* Zn<sub>7</sub>S<sub>5</sub>Te<sub>2</sub> (space group #1), As<sub>S</sub> (site 3 of 5), 1 in 10: r²SCAN (remark: doubtful) energy of substitution 2.2 eV
* Hf-Zn compound Hf<sub>5</sub>Zn<sub>3</sub> (space group #123): r²SCAN enthalpy of formation -0.2 eV atom⁻¹